Calculated properties

ordered W₀.₄Mo₀.₆, (110) film, thickness: approx. 9 Å / HSE06 / DOS within ~0.2 eV of E_F 0.567 states/eV per atom
strontium lanthanum oxide (SrLaO₄) (space group #12) / PBEsol / E_form -2.4 eV atom⁻¹
Sc₆Ru₅ intermetallic (space group #71) / MACE-MPA-0 (machine-learned potential) / G_Hill 42.07 GPa / Hill-averaged Young's modulus 112.6 GPa / highest Γ-point phonon frequency of the simulation cell 243.9 cm-1 / Poisson's ratio (Voigt–Reuss–Hill average) 0.338 / speed of sound (longitudinal, polycrystalline) 5.134 km s⁻¹ / v_t (polycrystal) 2.540 km s⁻¹
Y₃CoAl₃Sn₂ intermetallic (space group #189), (10-10) slab, film 6.2 angstroms in thickness / r2SCAN / theoretical electronic band gap 0.0 eV
B2 CoGa (space group #221), As substitutional on Co, on 1 of 16 sublattice sites / PBEsol / DOS within ~0.4 eV of E_F 0.600 states/eV per atom / spin polarisation in the vicinity of the Fermi level 4.79 % / total spin magnetic moment of the cell 2.498 μB / maximum spin magnetic moment on a single atom 0.246 μB
RuRh4Pt4 (space group I4/mmm), (100) surface, 8.2 Å film / r2SCAN / mean distance to the closest neighbouring atom 2.605 angstrom / slab thickness between the outermost nuclei 6.560 angstrom / smallest interatomic separation 2.535 angstrom
HfZrMoZn (space group P4mm), (110) surface, 4.8 Å film / PBEsol+DMFT / maximum long-time d-shell magnetic moment in the paramagnetic phase 0.147 μB / maximum equal-time d-shell moment 1.765 μB / effective mass enhancement 1.063
Sc₃Pt₄In intermetallic (space group #166), (10-10) slab, film 5.3 angstroms in thickness / HSE12s / theoretical electronic band gap 0.0 eV
calcium manganese iridium germanide (CaMnIrGe₂) (space group #119), (1 0 0) slab, film 4.0 angstroms in thickness / v2-sregTM / total magnetic moment per atom 0.8 μ_B/atom
MgCd2Zn2O5 (space group Cm), Fe substituting for Zn (site 2 of 2), 1 in 6 / SOGGA11 (remark: doubtful: the moment doesn't fit the electron count, so bands are partly filled on this k-mesh) / theoretical maximum gap around the Fermi energy 0.301 eV / theoretical energy separation between the highest filled and lowest empty states 0.000 eV
Ba2CuO4 (space group I4/mmm), Co substituting for Cu, 1 in 5 / PBEsol / substitution energy E_sub -2.1 eV
Rh₃Ni₄ intermetallic, (001) film, roughly 12 Å in thickness, a {100} face of the cubic parent, outermost rhodium substituted with cobalt / HISS / theoretical electronic band gap 0.0 eV
vanadium cobalt gallium selenide (V₃CoGaSe₈) (space group #160), P substitutional on Se (next to 1 Ga and 3 V), on 1 of 16 sublattice sites / r2SCAN / total spin magnetic moment of the cell 9 μB / maximum spin magnetic moment on a single atom 1.350 μB
Hf4BN2 (space group Cmcm), P substituting for N, 1 in 12 / MACE-MPA-0 (machine-learned potential) / substitution energy E_sub 2.2 eV
WRh₃ intermetallic (space group #139), (1 0 0) slab, film 5.7 angstroms in thickness / SOGGA / work function φ 4.8 eV
CdZnS2 (space group Pmc21), (010) surface, 13.8 Å film / r2SCAN / E_vac − E_CBM 3.9 eV
Mn5FeGe3 (space group P63/mcm) / r2SCAN / DOS within ~0.4 eV of E_F 0.560 states/eV per atom / spin polarisation in the vicinity of the Fermi level -41.22 % / maximum spin magnetic moment on a single atom 3.551 μB
calcite (calcium carbonate), B substitutional on C, on 1 of 8 sublattice sites / PBEsol / total spin magnetic moment of the cell 0.999 μB / maximum spin magnetic moment on a single atom 0.186 μB
Ta3NbIr8 (space group P1) / r2SCAN / DOS within ~0.4 eV of E_F 0.582 states/eV per atom / excess enthalpy over a mechanical mixture of C2/m TaIr₂ and C2/m NbIr₂ 0.236 meV per atom
VSn₂ intermetallic (space group #180), (0001) slab, film 7.3 angstroms in thickness / HSE06 (remark: doubtful: it includes the strain energy of another functional's geometry) / surface energy γ 0.4 J m⁻²
MgPdNiIn intermetallic (space group #216), Cu substitutional on Pd, Cu doping level: 25% / r2SCAN / lattice parameter a 6.271 angstrom / average distance from the dopant site to its 8 nearest neighbors 2.695 angstrom / change in cell volume per atom -0.995 %
BaSrSO (space group #119) / SG4 / m_e* 0.46 m_0
barium arsenide (Ba₄As) (space group #166), La substitutional on Ba (12-fold site), on 1 of 28 sublattice sites / PBEsol / substitution energy E_sub 1.2 eV
Ti₂Ta intermetallic (space group #191) / MGGAC / DOS within ~0.2 eV of E_F 1.165 states/eV per atom / average Fermi velocity 2.956 10⁵ m/s
FrNa₂AsS₄ (space group #121) / PBEsol / stiffness matrix element C13 13.46 GPa / stiffness matrix element C33 28.20 GPa / stiffness matrix element C44 5.81 GPa / Poisson's ratio (Voigt–Reuss–Hill average) 0.329 / speed of sound (longitudinal, polycrystalline) 3.169 km s⁻¹ / v_t (polycrystal) 1.601 km s⁻¹
NbIr (space group P4/mmm) / LDA / DOS within ~0.4 eV of E_F 0.855 states/eV per atom
Rb2ReI6 (space group Fm-3m), (111) surface, 19.4 Å film / HSE06 (remark: not the ground state) / surface energy γ 0.0 J m⁻²
Pd₅Ag intermetallic (space group #65), (0 1 0) slab, film 11.7 angstroms in thickness / rev-vdW-DF2 / DOS within ~0.2 eV of E_F 1.478 states/eV per atom
Ag₂CuSn₂ intermetallic (space group #69) / N12 / theoretical electronic band gap 0.0 eV
copper indium iron selenide (Cu₂InFeSe₄) (space group #121) / r2SCAN / volume 23 Å³/atom
BaMn₂PAs (space group #107), Ge substitutional on As, on 1 of 5 sublattice sites / HSE06 / total spin magnetic moment of the cell 41.7 μB / maximum spin magnetic moment on a single atom 4.008 μB
cerium silver silicide (CeAgSi₂) (space group #63) / PBEsol+SOC / total magnetic moment per atom 0.1 μ_B/atom